Computed values

Formula; Symmetry; Theory; Result
Sr2IrGa3; P63/mmc; r²SCAN; "elastic constant C11 96.5 GPa; elastic constant C12 25.8 GPa; elastic constant C13 47.4 GPa; elastic constant C33 178 GPa; elastic constant C44 54.7 GPa"
Ba-Sr-Pd-Ga compound BaSrPdGa; R3m; r2SCAN+rVV10; "shortest Pd–Ga bond length 2.58 Å; shortest Sr–Ga bond length 3.25 Å; shortest Ba–Pd bond length 3.36 Å"
Ba6RhAu; C2/m; r2SCAN+rVV10; "rhodium electric field gradient (V_zz) -0.64 ×10²¹ V/m²; EFG asymmetry (Rh) 0.73"
thallium molybdenum fluoride (Tl2MoF6); P-3m1; HSE06; largest magnitude of the magnetisation integrated over one Mo-centred atomic sphere 1.11 μ_B